DFT results

alpha-aluminum oxide (No. 167), P at the Al position (P_Al), charge +2, atom: Al with 6 O at 1.81 to 2.24 Å, 3.6 Å from the defect / r²SCAN ΔSCF (remark: such values missed their lab check, which had only other elements) / Al 2p BE shift vs. pristine crystal 0.83 eV / Al 2p initial-state CLS vs. defect-free bulk 0.81 eV / core-hole screening component of the aluminum 2p XPS chemical shift vs. the defect-free crystal 0.02 eV
monoclinic HfO2 (P21/c), Al on Hf's site next to N on O's site, charge +2, on the O site with 3 Hf at 2.04 to 2.14 Å, atom: Al with 4 O at 1.82 to 1.90 Å and 1 N at 1.89 Å, part of the defect / r²SCAN ΔSCF (remark: such values missed their lab check, which had only other elements) / ΔEB(Al 2p) relative to Al_Hf (q = -1) 0.05 eV / Al 2p initial-state CLS vs. Al_Hf (q = -1) 0.07 eV / final-state contribution to the Al 2p core-level shift relative to Al on the Hf site in charge state -1 -0.02 eV
amorphous SiO2 capped with amorphous Al2O3, Al atom (bonded to 4 O at 1.75 to 1.85 Å; 3.6 Å from the defect's centre; 1.5 Å into the amorphous Al2O3 from the interface) at interstitial H (charge +1; 4.0 Å into the amorphous Al2O3 from the interface) in a stack / PBEsol ΔSCF on HSE06 geometries (remark: atoms' shifts narrowly missed their lab check; one small model of the interface; the frozen core made Al's shifts 12% off in test molecules) / ΔBE(Al 2p) vs. the interior mean of defect-free amorphous Al2O3 1.09 eV / aluminum 2p chemical shift excluding final-state screening, referred to the average photoemission line inside the amorphous Al2O3 film without the defect 1.02 eV / final-state term in ΔEB(Al 2p), taking the interior mean of the defect-free amorphous Al2O3 as zero 0.07 eV
aluminum nitride, O at the N position (O_N), charge +1, atom: Al with 3 N at 1.86 to 1.87 Å and 1 O at 1.95 Å, 2.0 Å from the defect / PBEsol ΔSCF on r²SCAN geometries (remark: such values missed their lab check, which had only other elements) / Al 2p BE shift vs. pristine crystal 1.14 eV